Calculated properties

* Mg-Zn-In compound Mg3ZnIn2 [P-62m], neutral V_In center, supercell of 36 atoms: r2SCAN+SOC density of states within about 0.4 eV of the Fermi level 0.380 states/eV per atom
* alpha-tungsten carbide, Se_C center, 1-in-18 doping, with -3% equibiaxial strain parallel to (0001): LAK density of states within about 0.4 eV of the Fermi level 0.103 states/eV per atom
* HfTiSe2Te2 [P3m1], Nb_Ti center, 1/4 substitution: PBE+D3(BJ) (remark: doubtful) density of states within about 0.4 eV of the Fermi level 0.394 states/eV per atom
* molybdenum phosphide (MoP) [P3m1], Bi_P center, 1/18 substitution: DFT-LDA density of states within about 0.4 eV of the Fermi level 0.421 states/eV per atom
* Ca-Sc-Pt compound CaScPt4 [F-43m]: DFT (PBE) density of states within about 0.4 eV of the Fermi level 0.677 states/eV per atom
* B1 scandium arsenide, neutral Cu_i center, supercell of 32 atoms: DFT-LDA density of states within about 0.4 eV of the Fermi level 0.191 states/eV per atom
* zirconium nitride Zr3N2 [R-3c], C_N center, 1/12 substitution: DFT (PBEsol) density of states within about 0.4 eV of the Fermi level 0.480 states/eV per atom
* Ir-Co compound Ir3Co7 [P3m1], Ni_Co center (site 6 of 7), 4.76% Ni substitution: optB88-vdW density of states within about 0.4 eV of the Fermi level 1.159 states/eV per atom, spin polarisation near the Fermi level -19.74 %, largest spin moment on one atom 1.612 μB
* niobium carbide Nb4C3 [Fmmm]: PW91 density of states within about 0.4 eV of the Fermi level 0.430 states/eV per atom
* SnGe4C [P3m1], neutral V_Ge center (next to 4 Ge), supercell of 24 atoms: LAK density of states within about 0.4 eV of the Fermi level 0.280 states/eV per atom
* Pt-Ni-Al compound PtNi2Al3 [Cmmm], Ga_Al center (14-fold site), 8.33% Ga substitution: rev-vdW-DF2 density of states within about 0.4 eV of the Fermi level 0.393 states/eV per atom
* Os [P63/mmc]: PW91 (remark: doubtful) density of states within about 0.4 eV of the Fermi level 0.567 states/eV per atom
* BiScSTe2 [R3m], neutral V_S center (6-fold site), supercell of 30 atoms: r2SCAN+rVV10+SOC density of states within about 0.4 eV of the Fermi level 0.303 states/eV per atom
* Sn4Ge7Si [P3m1]: DFT-LDA density of states within about 0.4 eV of the Fermi level 0.147 states/eV per atom
* tantalum niobium boride TaNbB2 [Amm2], Cl_B center (site 1 of 2), 25% Cl substitution: DFT (PBE) density of states within about 0.4 eV of the Fermi level 0.421 states/eV per atom
* beryllium nickel silicide Be4NiSi [F-43m]: r2SCAN meta-GGA (remark: doubtful) density of states within about 0.4 eV of the Fermi level 0.237 states/eV per atom
* Sn2GeC [P-4m2]: DFT (PBEsol) density of states within about 0.4 eV of the Fermi level 0.205 states/eV per atom, energy of mixing from SnGe and SnC in the F-43m structure 237.8 meV/atom
* B2 YIn [Pm-3m]: r2SCAN meta-GGA density of states within about 0.4 eV of the Fermi level 0.547 states/eV per atom, shear modulus (Hill average) 23.19 GPa, Young's modulus (Hill average) 61.78 GPa, elastic constant C11 70.64 GPa, elastic constant C12 56.61 GPa, elastic constant C44 48.61 GPa
* Nb-Pb-Sn compound Nb6PbSn [Pm-3], neutral V_Sn center, supercell of 32 atoms: DFT (PBE) (remark: doubtful: the average over energy may be far from the value at the Fermi level itself, and can even change the other way) density of states within about 0.4 eV of the Fermi level 1.203 states/eV per atom
* cobalt nickel silicide Co3NiSi8 [Pm-3m]: LDA (VWN) density of states within about 0.4 eV of the Fermi level 0.268 states/eV per atom
* hafnium niobium tungsten carbide HfNbW2C3 [R3m], neutral C_i center, supercell of 28 atoms: r2SCAN meta-GGA density of states within about 0.4 eV of the Fermi level 0.318 states/eV per atom
* gray arsenic: DFT (PBEsol) density of states within about 0.4 eV of the Fermi level 0.144 states/eV per atom
* TiSi [Cmmm], Nb substituting for Ti, 6.25% Nb: DFT (PBEsol) density of states within about 0.4 eV of the Fermi level 0.594 states/eV per atom
* Hf3C2N [Immm], neutral H_i center, supercell of 30 atoms: rev-vdW-DF2 density of states within about 0.4 eV of the Fermi level 0.192 states/eV per atom
* Co3NiGeSi3 [Pm]: DFT (PBE) density of states within about 0.4 eV of the Fermi level 0.450 states/eV per atom
* indium gallium arsenide In5GaAs6 [Amm2]: DFT (PBEsol) density of states within about 0.4 eV of the Fermi level 0.327 states/eV per atom
* hafnium zirconium nitride Hf5ZrN6 [P2/m], neutral V_Hf center (site 3 of 3), supercell of 24 atoms: DFT-LDA density of states within about 0.4 eV of the Fermi level 0.245 states/eV per atom
* Ga3AlAs2Sb2 [P3m1], Si_Sb center (site 2 of 2), 1/8 substitution: DFT-LDA (remark: doubtful) density of states within about 0.4 eV of the Fermi level 0.084 states/eV per atom
* molybdenum mononitride (MoN) [P63/mmc], O_N center, 25% O substitution: DFT-LDA density of states within about 0.4 eV of the Fermi level 0.596 states/eV per atom
* Heusler Ni2MnSn [Fm-3m], In_Sn center, 12.5% In substitution: DFT (PBEsol) density of states within about 0.4 eV of the Fermi level 0.657 states/eV per atom, spin polarisation near the Fermi level -26.98 %, net spin moment of the cell 31.71 μB, largest spin moment on one atom 3.470 μB
* Sc-Cu-Ag-Al compound Sc4CuAgAl2 [P4/mmm]: DFT-LDA density of states within about 0.4 eV of the Fermi level 0.838 states/eV per atom, energy of mixing from Sc2CuAl and Sc2AgAl in the Fm-3m structure -1.606 meV/atom
* Sn5Si7 [Cm], As substituting for Si (site 2 of 7), 14.3% As: DFT (PBEsol) density of states within about 0.4 eV of the Fermi level 0.252 states/eV per atom